Computed values

[r2SCAN] a-InGaZnO4 (cooling rate 3 K/ps), 10 non-hydroxyl O atoms (those within 4 Å of the defect) at interstitial H (charge -1; as a hydroxyl; nearest metals Zn at 2.2 Å, In at 2.6 Å, Ga at 2.6 Å, In at 2.7 Å and In at 2.8 Å) (remark: not checked against measurements; a learned potential made the glass; metals trap two of the electrons, and in HSE06 such forms are almost never as stable as charge +1; includes a lasting rearrangement of the glass; without the cell's charged background, about 0.2 eV higher per unit of positive charge): mean initial-state ΔEB(O 1s) relative to the same atoms with no defect = 0.02 eV